{"compound": "amorphous HfO2 with 6.7 OH per nm²", "system": "reaction Ru(dmbd)(CO)3 → Ru(dmbd)(CO)2* + CO (Ru(dmbd)(CO)3 = tricarbonyl(2,3-dimethylbutadiene)ruthenium), 1.19 nm² cell", "method": "r2SCAN+rVV10", "remark": "not checked against measurements; one patch of a glass that a learned potential made", "ΔEr for non-interacting reactants going to non-interacting products, with the surface annealed [eV]": 0.27}
{"compound": "bare TiN(100) slab", "system": "tricarbonyl(trimethylenemethane)ruthenium adsorbed on a full inhibitor layer of isopropanol (bound by iPrOH → C3H7O* + ½ H2; 5.0 per nm²), less one molecule per cell,, cell footprint 1.78 nm²", "method": "r2SCAN+rVV10", "remark": "not checked against measurements; its electronic state is in doubt", "energy of molecular adsorption, with negative values meaning bound [eV]": -0.58}
{"compound": "bare Cu(111)", "system": "reaction Ru(PhEt)(Et-chd) → Ru(PhEt)* + Et-chd* (Ru(PhEt)(Et-chd) = (1-ethyl-1,4-cyclohexadiene)(ethylbenzene)ruthenium), 1.48 nm² cell, gas at 10 Pa", "method": "transition-state theory on optB88-vdW//r2SCAN+rVV10", "remark": "r2SCAN+rVV10 missed its lab check on sticking probabilities; a by-product's leaving isn't counted; a higher saddle may lie on the way; its electronic state is in doubt; the path was followed in a higher electronic state; the product can fall back, so it assumes a further step that takes 1 s; the saddle covers only part of the step; the saddle may be that of another motion", "log10 of the site-normalized net reaction rate in s⁻¹ at 150 °C, with competing channels neglected": 2.8, "log10 of the site-normalized net reaction rate in s⁻¹ at 250 °C, with competing channels neglected": 2.4, "log10 of the site-normalized net reaction rate in s⁻¹ at 350 °C, with competing channels neglected": 1.2, "log10 of the site-normalized net reaction rate in s⁻¹ at 450 °C, with competing channels neglected": -0.6}
{"compound": "clean W(110)", "system": "tris(methylcyclopentadienyl)yttrium adsorbed on a full inhibitor layer of aniline (bound by aniline → C6H6N* + ½ H2; 2.7 per nm²), less one molecule per cell,, lateral cell area 1.48 nm², under 10 Pa of gas", "method": "transition-state theory on r2SCAN+rVV10", "remark": "not checked against measurements; with estimated vibrations", "log10 θ_mol,eq (fractional, non-reactive) at 250 °C": 0.0}
{"compound": "amorphous SiO2 with 4.1 OH per 100 Å² of surface", "system": "reaction [C8H18O3P]* + Ru(tmm)(CO)3 → [C8H18O3P]Ru(tmm)(CO)2* + CO (Ru(tmm)(CO)3 = tricarbonyl(trimethylenemethane)ruthenium) at a full inhibitor layer of octylphosphonic acid (bound by OctPO3H2 + OH* → PC8H18O3* + H2O; 4.1 per nm²), less one molecule per cell,, lateral cell area 1.45 nm², under 10 Pa of gas", "method": "transition-state theory on r2SCAN+rVV10", "remark": "not checked against measurements; an unconfirmed saddle; one patch of a glass that a learned potential made; the reference layer relaxed to a lower form; the separated products may be too high; the slab has a lower form; with estimated vibrations", "log10 of the site-normalized net reaction rate in s⁻¹ at 150 °C, with competing channels neglected": -22.3, "log10 of the site-normalized net reaction rate in s⁻¹ at 250 °C, with competing channels neglected": -18.4, "log10 of the site-normalized net reaction rate in s⁻¹ at 350 °C, with competing channels neglected": -15.7}
{"compound": "clean Ru(0001)", "system": "reaction Ru(tmm)(CO)3 → C7H5O3Ru* + H* (by C-H scission; Ru(tmm)(CO)3 = tricarbonyl(trimethylenemethane)ruthenium) at a full inhibitor layer of 1,2-ethanedithiol (bound by ethanedithiol → C2H5S2* + ½ H2; 3.2 per nm²), lateral cell area 1.57 nm², under 10 Pa of gas", "method": "transition-state theory on optB88-vdW//r2SCAN+rVV10", "remark": "not checked against measurements; with estimated vibrations", "lg(k/s⁻¹) for the reaction starting from the adsorbed state, 250 °C": 2.6}